Computed values

formula, system, functional, remark, result
AlN(10-10) slab with each top Al terminated by a single NH2 and each top N by a single H, "C atom (bonded to 3 H and Ga; C-Ga 2.00 Å; one of 2 alike) of intact adsorbed GaMe3, coverage 1.08 × 10¹⁴ cm⁻²", r2SCAN+rVV10, -, C-H bond distance 1.09 Å; vertical distance above the highest heavy atom of the adsorbate-free surface 1.7 Å
"amorphous SiO2 surface with OSiMe3 and OH densities of 2.1 and 2.1 nm⁻², respectively", "C atom (in C11H20O2; bonded to 3 H and C; one of 6 alike) of reacted 2,2,6,6-tetramethyl-3,5-heptanedione (enol) (turned into C12H23O2 (with CH3 from the slab, on Si)), coverage 0.69 × 10¹⁴ cm⁻²", r2SCAN+rVV10, "one small patch, and a learned potential made the glass; the surface is metastable, as it has a lower form; other products may be lower", C-H bond distance 1.09 Å; internuclear distance of the carbon-carbon bond 1.54 Å; vertical distance above the highest heavy atom of the adsorbate-free surface 4.3 Å
hydrogen-passivated Ge(100)-2×1 surface with a single H on every dimer atom, "C atom (in C4H10AlO; bonded to 3 H and Al) of the adsorbed product of the step Ge-H* + AlMe2(OiPr) → Ge-AlMe(OiPr)* + CH4, coverage 0.78 × 10¹⁴ cm⁻²", r2SCAN+rVV10, the product may have lower forms, C-H bond distance 1.09 Å; C-Al bond distance 1.94 Å; vertical distance above the highest heavy atom of the adsorbate-free surface 2.8 Å
hydroxylated anatase TiO2(001) at a terminal OH coverage of 4.7 nm⁻², "C atom (bonded to 3 H and C) of intact adsorbed Si(nPr)Cl3, coverage 0.78 × 10¹⁴ cm⁻²", r2SCAN+rVV10, the real surface's full reconstruction is left out, C-H bond distance 1.09 Å; internuclear distance of the carbon-carbon bond 1.52 Å; vertical distance above the highest heavy atom of the adsorbate-free surface 2.5 Å
clean Re(0001), "C atom (in C2H6N; bonded to 3 H and N; one of 2 alike) of the adsorbed product of the step SiMe3(NMe2) → SiMe3* + NMe2*, coverage 0.95 × 10¹⁴ cm⁻²", r2SCAN+rVV10, the product may have lower forms, C-H bond distance 1.10 Å; C-N bond distance 1.47 Å; vertical distance above the highest heavy atom of the adsorbate-free surface 2.7 Å
clean Ta(110), "C atom (in C2H5Ga; bonded to 3 H and C) of reacted GaEt3 (split into C2H5Ga (on Ta), C2H5 (on Ta), C2H4 (on Ta) and H (on Ta)), coverage 0.81 × 10¹⁴ cm⁻²", r2SCAN+rVV10, other products may be lower, C-H bond distance 1.09 Å; internuclear distance of the carbon-carbon bond 1.53 Å; vertical distance above the highest heavy atom of the adsorbate-free surface 4.5 Å
F-terminated m-HfO2(-111) (18.3 F nm⁻²), "C atom (bonded to 3 H and In; one of 2 alike) of intact adsorbed InMe3, coverage 0.76 × 10¹⁴ cm⁻²", r2SCAN+rVV10, "the surface is metastable, as it has a lower form; partly dissociated, with a bond stretched by over 18%; at best metastable, as a reacted form is lower; a bond of the surface opens", C-H bond distance 1.09 Å; C-In bond distance 2.12 Å; vertical distance above the highest heavy atom of the adsorbate-free surface 1.9 Å
amorphous InGaZnO4 surface with OH at an areal density of 6.9 nm⁻², "C atom (bonded to 2 H, C and Zn; one of 2 alike) of intact adsorbed ZnEt2, coverage 0.43 × 10¹⁴ cm⁻²", r2SCAN+rVV10, "one small patch, and a learned potential made the glass; the surface is metastable, as it has a lower form", C-H bond distance 1.10 Å; internuclear distance of the carbon-carbon bond 1.53 Å; C-Zn bond distance 1.96 Å; vertical distance above the highest heavy atom of the adsorbate-free surface 0.8 Å
monoclinic ZrO2(-111) hydroxylated to 4.5 bridged OH groups/nm², "C atom (in C12H29N3Ta; bonded to 3 H and C; one of 7 alike) of the adsorbed product of the step O-H* + Ta(NtBu)(NEt2)3 → O-Ta(NtBu)(NEt2)2* + HNEt2, coverage 0.75 × 10¹⁴ cm⁻²", r2SCAN+rVV10, the product may have lower forms, C-H bond distance 1.09 Å; internuclear distance of the carbon-carbon bond 1.53 Å; vertical distance above the highest heavy atom of the adsorbate-free surface 3.3 Å